Simulation summary

Formula; Symmetry; System; Method; Remark; Result
Sr2Si3Al5; P-4m2, tetragonal; in the Sr2Ga3Al5 lattice; DFT (PBEsol); doubtful; electronic density of states near the Fermi level (within about 0.2 eV) 0.391 states/eV per atom
NbNi4Ga; P-1, triclinic; -; DFT (PBEsol); -; cell volume per atom 12.0 Å^3/atom
LaInSi2; P-3m1, trigonal; -; hybrid DFT (HSE06); -; bulk elastic modulus 70 GPa
CuGaGe; F-43m, cubic; -; DFT (LDA); -; lowest zone-center optical phonon frequency (negative if imaginary) 155.3 1/cm